Within HSE06 on r2SCAN geometries, β-Ga₂O₃ (space group C2/m) doped with 9.5×10²⁰ cm⁻³ Ge substituting for 2.5% of the Ga (periodic array of neutral dopants, site beside 4 O, at the undoped r2SCAN lattice, site symmetry m, no spin-orbit coupling) (remark: this method missed its lab check; another form is close in energy, and other methods may prefer it) is found to have a m*_opt along a (rigid-band model of the undoped host at the same electron density) of 0.424 m₀, an optical mass for E ∥ b in the rigid-band model of the undoped crystal at matched electron density of 0.410 m₀ and a Drude optical mass along a × b for the undoped host bands rigidly filled with the same number of conduction electrons of 0.405 m₀.